Computed values

Within harmonic transition-state theory on r2SCAN+rVV10//rev-vdW-DF2, the reaction Ni(Cp)* → Ni(cyclo[CCHCHCHCH])* + H* on Ni-terminated δ-Ni2Si(100) (axes b < a < c) (remark: the same calculation in rev-vdW-DF2 missed its lab check on barriers; an adsorbate's ring lies on the surface, and has nearly left its metal) is found to have a log10 of the backward rate constant in site⁻¹ s⁻¹ at 300 °C and unit coverages of 11.2. Within harmonic transition-state theory on rev-vdW-DF2, the reaction AlCpI2* → AlI2* + (Cp)* on Al/Cu-terminated η2-CuAl(001) (axes b < c < a) (remark: this method missed its lab check on barriers) is found to have a log10 of the backward rate constant in site⁻¹ s⁻¹ at 300 °C and unit coverages of 4.9 and a log10 of the reaction probability per incident gas molecule at 300 °C of 0.0. Within rev-vdW-DF2, the band of the bend of GeH bonded to three Si (2 modes per cell) at the reacting site after the step GeH4(g) → GeH3* + H* (at neighbouring atoms of two dimers in one row (bare Ge and bare Ge)) on bare silicon (001) surface with a 2×1 reconstruction (2.4 nm² cell) (remark: not checked against measurements; the product may have lower forms) is found to have an infrared band strength per cell for out-of-plane polarisation of 0.1 km/mol. The ligand transfer F* + NbCl5 → Cl* + NbFCl4, which hands Cl to the added Al atom (originally bonded to 5 F) on α-AlF<sub>3</sub> (01-12) surface with one additional AlF<sub>3</sub> unit on it (1.92 nm² cell) was studied in r2SCAN+rVV10 (remark: this method missed its lab check on barriers; a higher saddle may lie on the way; a lower path may exist; a more strongly bound state lies off this path; the barrier may be largely the molecule's release from another site), where its largest cumulative energy rise from any state to a later one on the reaction and desorption pathway equals 1.88 eV. Ni on Ge's site in rutile GeO2 (space group P42/mnm) (charge -1, spin 1/2, about D2h symmetry, nucleus: Ni with 6 O at 1.88 to 2.00 Å, part of the defect and with the most spin) was studied in PBEsol on HSE06 geometries, where its site spin magnetisation (Voronoi-cell integration) equals 0.753 electrons. Within r2SCAN, As on the Ga site neighboring Mg incorporated on the Ga sublattice in ZB GaAs (charge +1) is found to have a Bader atomic charge at a single As site (distance to defect centre: 1.5 Å) of -0.64 e, a Bader atomic charge at a single As site (distance to defect centre: 2.0 Å) of 0.07 e, a mean net Bader charge of 2 arsenic atoms located 3.2 Å from the center of the defect (algebraically lower of 2 site types there) of -0.94 e, an As Bader charge averaged over 2 atoms of the type with the higher signed value among 2 types 3.2 Å from the defect center of -0.43 e, a q<sub>Bader</sub>(Ga) averaged over 2 atoms 3.5 Å from the defect center of 0.66 e and a Bader charge on a single As atom at 4.3 Å from the defect centre, the lower of 2 distinct values there of -0.93 e. Within binary-encounter-Bethe (BEB) theory on G0W0 levels//ωB97X-D3(BJ), gaseous AlMe3(thf) (name: trimethyl(tetrahydrofuran)aluminium) (remark: not checked against measurements) is found to have a k<sub>ion</sub> (Maxwellian electrons, k<sub>BT</sub> = 2 eV) of 6.8e-16 m³/s, a k<sub>ion</sub> (Maxwellian electrons, k<sub>BT</sub> = 3 eV) of 5.4e-15 m³/s, a k<sub>ion</sub> (Maxwellian electrons, k<sub>BT</sub> = 5 eV) of 3.5e-14 m³/s and a k<sub>ion</sub> (Maxwellian electrons, k<sub>BT</sub> = 10 eV) of 1.8e-13 m³/s. Within r2SCAN, an isolated 1.28 nm thick (0001) slab of WC (space group P-6m2) (9 atomic layers, both faces W-terminated, with 6.8 H atoms/nm² adsorbed in an ordered layer on the top face) is found to have an adsorption height of H relative to the highest film atom of 0.96 Å and a closest contact distance from adsorbed hydrogen to any tungsten atom of 1.96 Å. the reaction Ti(CH3)Cl3(g) + 7/2 [AlH(CH3)2]2(g) → TiAl(s) + 3 Al(CH3)3(g) + 3 Al(CH3)2Cl(g) + 7/2 H2(g) was studied in ωB97M-V with measured sublimation enthalpies and rev-vdW-DF2's formation energy of the solid (remark: this method missed its lab check), where its reaction enthalpy at 298 K equals 0.31 eV. Ni in an interstitial position in yttrium aluminum garnet (Y<sub>3</sub>Al<sub>5</sub>O<sub>12</sub>) was studied in HSE06 (remark: a lower state may be missing; this method missed its lab check on levels), where its ZPL (h⁺ capture at q = +1) equals 3.20 eV, its lattice reorganization energy λ (h⁺ capture, initial q = +1) equals 1.91 eV, its average phonon energy for hole capture in charge state +1 equals 50 meV, its classical NMP hole-capture barrier (initial charge state +1) equals 0.22 eV, its vertical emission energy for radiative hole capture by the +1 state equals 1.29 eV and its FWHM at 300 K of the luminescence from hole capture by a centre of charge +1 equals 0.84 eV. Within HSE06-D3(BJ)//r2SCAN+rVV10, the ligand transfer F* + Ga(CH3)3 → CH3* + GaF(CH3)2, which hands CH3 to a top Hf atom (originally bonded to 5 F and 1 O) on amorphous-phase HfO<sub>2</sub>, θ(F) = 6.7 nm⁻² (1.19 nm² cell) (remark: not checked against measurements; one patch of a glass that a learned potential made; the surface is metastable, as it has a lower form) is found to have a ΔE of the deepest bound state found vs. the separated reactants of -1.32 eV and a reaction energy from the most strongly bound state found to the separated products of 2.24 eV. Within r2SCAN+rVV10, As-doped layered hexagonal GaN, held flat, with As on 2.08% of anion sites (stress-free, Ga48N47As cell) (remark: not checked against measurements) is found to have an energy above the wurtzite phase of 492.3 meV per formula unit. The etch step (*N)(*O)2Si(NH2) + HF(g) + H2O(g) → (*N)(*O)SiF(NH2) + *OH + H2O(g) (HF breaking the Si-O back bond, with H2O as the proton's relay) on a-Si<sub>2</sub>N<sub>2</sub>O with coverages of 1.7 nm⁻² for NH<sub>2</sub>, 3.4 nm⁻² for OH and 3.4 nm⁻² for NH (at the Si that starts bonded to O at 1.63, O at 1.64, N at 1.71 and N at 1.72 Å, whose 1.63 Å bond breaks, 1.18 nm² cell) was studied in transition-state theory on r2SCAN+rVV10 (remark: this method missed its lab check on barriers; a higher saddle may lie on the way; a lower path may exist; its edge-sharing tetrahedra may be unusually reactive; one patch of a glass that a learned potential made; one site of one small amorphous model; the products lie above the transition state; the surface is metastable, as it has a lower form), where its log base 10 of the per-second reaction rate constant of the adsorbed species at 25 °C equals -5.3, its log base 10 of the per-second reaction rate constant of the adsorbed species at 250 °C equals 2.1 and its log base 10 of the per-second reaction rate constant of the adsorbed species at 600 °C equals 6.0. ZrCl<sub>4</sub> on chlorinated α-Al<sub>2</sub>O<sub>3</sub>(0001) (5.1 nm⁻² terminal Cl, 5.1 nm⁻² bridging OH) (coverage 0.73 per nm², intact) was studied in r2SCAN+rVV10, where its shortest Zr(adsorbate)-Cl(surface) bond length equals 2.62 Å, its shortest Cl(adsorbate)-Al(surface) bond length equals 2.37 Å and its maximum adsorption-induced Zr–Cl bond length change equals 0.272 Å. Within optB86b-vdW, a bilayer of ZrSSe (Se-Zr-S from the bottom) on HfSe2 midway between AbC AcB and AbC BaC stacking (sites lettered from the bottom, anions in capitals, strained to a common lattice) (remark: not checked against measurements; sensitive to the choice of valence shells) is found to have an energy difference relative to the AbC AcB stacking configuration of 13.25 meV per unit cell and a van der Waals gap (distance between facing atomic planes) of 3.185 Å. Within r2SCAN, a Ga atom (with a share of the trapped electrons; neighbours O at 1.85 and 1.88 Å; H at 1.60 Å; nearest metal In at 2.57 Å; 1.27 Å from the defect) at an O vacancy with one H 2.4 Å away (charge -1; as H on metal; the missing O was bonded to 1 In and 2 Ga; the metals nearest to the vacant site are Ga at 1.3 Å, In at 1.9 Å, Ga at 2.2 Å, Ga at 3.6 Å and In at 3.6 Å) in indium gallium oxide (amorphous, 1 In per 1 Ga) (remark: not checked against measurements; a learned potential made the glass; metals trap two of the electrons, and in HSE06 such forms are almost never as stable as charge +1; without the cell's charged background, about 0.2 eV higher per unit of positive charge; with the core hole its sign may differ) is found to have an initial-state Ga 1s core-level binding energy shift relative to the Ga average in the defect-free film of -0.12 eV and a change in the atom's initial-state Ga 1s binding energy on introducing the defect of -0.04 eV.